DFT results

Crystal & Space group & System & Method & Calculated minimum direct band gap [eV] \\
\hline
Sr2SeSO2 & Cc & +2% equibiaxial strain in (001) & HSE06@PBE & 2.476 \\